a single adsorbed ruthenium atom on (110)-oriented tantalum strained 1.5% in biaxial tension was studied in r2SCAN+rVV10, where its shortest adatom–Ta bond length at the saddle point of the hop with the lowest activation energy equals 2.36 Å, its saddle-point height over the outermost atom of the clean surface, lowest-energy hopping path equals 1.77 Å, its Bader charge in the transition state (TS) of the easiest hop equals -0.92 e and its unsigned Hirshfeld spin moment of the adatom in the transition state for the easiest hop equals 0.00 Bohr magnetons.